Computed values

With DFT (r2SCAN), we obtain for P21/c HfO2 co-doped with 6.25% Ta on the cation sublattice and 3.12% N on the anion sublattice (zero external stress, random alloy modelled by one Hf30Ta2O62N2 SQS) (remark: not checked against measurements) a smallest pseudocubic lattice constant of 5.106 Å, a middle pseudocubic lattice parameter of 5.169 Å and a max(a_pc, b_pc, c_pc) of 5.297 Å. Calculations on one Cu adatom at the A step of Ru(0001), the step with a square microfacet with DFT (PBEsol) yield a ΔE(terrace → step foot) of -0.871 eV. Calculations on CH3CH2CH2 adsorbed on Si-terminated NiSi2(111) with rev-vdW-DF2 (remark: this method missed its lab check) yield a formation energy w.r.t. CH4(g) + H2(g) of 0.95 eV. Calculations on the gas-phase reaction MoCl5(AsH3) → MoCl5 + AsH3 with a collision-limit estimate on PBE0-D3(BJ) (remark: not checked against measurements) yield a maximum possible log10 k∞ at 200 °C, k∞ in s⁻¹ of 11.1, a maximum possible log10 k∞ at 300 °C, k∞ in s⁻¹ of 12.1 and a maximum possible log10 k∞ at 400 °C, k∞ in s⁻¹ of 12.7.